* chalcopyrite ZnSiSb$_2$, (110) slab: r2SCAN (remark: on (110), O next to Si, H to Sb) E$_{FS}$(H$_2$O dissociation, adjacent fragments, r²SCAN) -1.52 eV
* W$_2$Mo in I4/mmm, #139: r2SCAN atomic volume 15.9 Å3/atom
* TaMo in Cmmm, #65: r2SCAN+rVV10 theoretical density 13.89 g/cc, E$_{hull}$ (compound itself excluded from the hull) 94 meV per atom, cohesive energy 7.28 eV/atom, electronic DOS g(E$_F$) 0.69 per eV per atom
* Ca$_3$MgTe$_4$ in Cmmm, #65, (201) slab: RPBE E$_{ads}$(C) from RPBE 5.54 eV
* TlSO3F in Pnma: HSE06 calculated band-gap energy 6.15 eV
* Sr$_3$Ir in Cmcm, #63: r2SCAN+rVV10 theoretical density 5.28 g/cc, E$_{hull}$ (compound itself excluded from the hull) 39 meV per atom, cohesive energy 3.50 eV/atom, electronic DOS g(E$_F$) 0.58 per eV per atom
* Bi$_7$Ta$_3$O$_{18}$ in P1, #1, (010) slab: r2SCAN surface formation energy 0.76 J m-2
* Hf$_3$SnO$_8$ in P2, #3: DD-r2SCANH with spin-orbit coupling calculated band-gap energy 6.53 eV
* PdSn$_3$ in Cmce, #64: PBEsol incompressibility 77 GPa
* TiVI6 in R3: r2SCAN theoretical density 4.77 g/cc, E$_{hull}$ (compound itself excluded from the hull) 14 meV per atom, cohesive energy 2.98 eV/atom
* Sr$_7$MgRu$_8$F$_{48}$ in P1, #1: r2SCAN incompressibility 33 GPa
* Ag$_2$MgGeTe$_4$ in I$\bar{4}$2m, #121: HSE06 with spin-orbit coupling where it matters, at 300 K density of states effective mass of holes calculated with the HSE06 hybrid functional 0.36 m_0
* fergusonite YNbO$_4$, vanadium atom occupying a Nb lattice site: the study of a defect in HSE06 (with r2SCAN's lattice and size correction) HSE06 donor ionization energy 4.46 eV, E$_A$ − E$_{VBM}$ of the defect (HSE06) 3.27 eV, HSE06 trap depth of the deepest defect level, relative to the nearest band edge 2.05 eV
* Ta$_3$SiTe$_6$ in Pnma, #62: r2SCAN magnetic moment 0.00 μB/atom
* Sr$_6$ScAl(BO$_3$)$_6$ in R$\bar{3}$, #148, neutral O vacancy ($\mathrm{V_{O}}$), in the oxygen-rich limit: r2SCAN E$_f$ 6.62 eV
* LaRe$_2$Si$_2$ in Imma, #74: r2SCAN theoretical density 10.17 g/cc, E$_{hull}$ (compound itself excluded from the hull) -34 meV per atom, cohesive energy 6.26 eV/atom, electronic DOS g(E$_F$) 0.31 per eV per atom; vs expt.: density 10.42 g/cm³ (single crystal, X-ray density, X-ray diffraction)
* Cd$_2$Ge$_2$As$_3$P in C2, #5, Ti atom occupying a Ge lattice site ($\mathrm{Ti_{Ge}}$): the study of a defect in HSE06 (with r2SCAN+rVV10's lattice and size correction) E$_A$ − E$_{VBM}$ of the defect (HSE06) 0.76 eV, HSE06 trap depth of the deepest defect level, relative to the nearest band edge 0.08 eV
* YTa$_3$N$_6$ in P2$_1$/m, #11, Li at an interstitial site ($\mathrm{Li_{i}}$): r2SCAN ΔV on adding one Li atom 9.3 Å³, net spin moment change of the simulation cell after inserting one lithium atom 0.00 μB
* Lu$_2$Ir$_3$B$_6$ in Cmmm, #65, (110) slab: r2SCAN WF 4.81 eV
* Zr$_8$In$_4$N$_5$ in P3m1, #156, nonmagnetic calculation: r2SCAN atomic volume 17.0 Å3/atom
* ScCu$_4$Al in Cmmm, #65, (130) slab: r2SCAN surface formation energy 1.68 J m-2
* LaGaTe$_2$ in P2$_1$/m, #11: r2SCAN+rVV10 theoretical density 6.56 g/cc, E$_{hull}$ (compound itself excluded from the hull) 23 meV per atom, cohesive energy 4.33 eV/atom
* YTaN$_3$ in P2$_1$/c, #14: r2SCAN lowest energy change on exchanging the positions of two dissimilar atoms 2.69 eV
* TaMn$_2$Al$_5$ in I4/mmm, #139: r2SCAN mean E$_{vac}$ for a set of vacancies 1.04 eV
* Hf$_4$BN$_2$ in Cmcm, #63, (012) slab: r2SCAN WF 4.19 eV
* V$_{12}$PtGe$_3$ in Pmmm, #47: r2SCAN (remark: the magnetic order is undecided) magnetic moment 0.00 μB/atom
* YAgS$_2$ in R3m, #160: r2SCAN+rVV10 formation energy -1.52 eV/atom
* Y$_6$IrO$_{12}$ in R$\bar{3}$, #148: HSE06 calculated direct gap E$_g$^dir 2.21 eV
* KAlTe$_2$ in C2/c, #15, (001) slab, atoms: as cut: r2SCAN+rVV10 IE (semilocal DFT) 4.81 eV, semilocal EA 2.32 eV
* Sc$_3$O$_4$ in Cmmm, #65: r2SCAN+rVV10 magnetic moment 0.00 μB/atom
* Zr$_3$NiGa$_3$ in C2/m, #12: r2SCAN formation energy -0.67 eV/atom
* BiScS$_3$ in Pnma, #62: r2SCAN+rVV10 theoretical density 5.01 g/cc, E$_{hull}$ (compound itself excluded from the hull) 8 meV per atom, cohesive energy 4.52 eV/atom